Calculations on a barium–tin defect pair (Ba_Hf–Sn_Hf) in monoclinic hafnium dioxide (global-minimum configuration found for each charge state) with HSE06 (remark: not checked against measurements) yield a minimum principal component of the elastic dipole tensor, charge state -2, Fermi level at the valence band maximum (positive for expansion) of 19.2 eV, an intermediate principal component of the defect elastic dipole in charge state -2, Fermi energy at the valence-band maximum, positive for a defect that expands the host of 25.1 eV and a highest elastic dipole principal value for the defect with charge -2, Fermi level at the top of the valence band (expansion positive) of 43.6 eV.
With r2SCAN, we obtain for a carbon–sulfur defect pair (C_Si–S_C) in 4H-silicon carbide (global-minimum configuration found for each charge state) (remark: not checked against measurements) a minimum principal component of the elastic dipole tensor, charge state +1, Fermi level at the valence band maximum (positive for expansion) of -5.8 eV, an intermediate principal component of the defect elastic dipole in charge state +1, Fermi energy at the valence-band maximum, positive for a defect that expands the host of -0.4 eV and a highest elastic dipole principal value for the defect with charge +1, Fermi level at the top of the valence band (expansion positive) of 15.1 eV.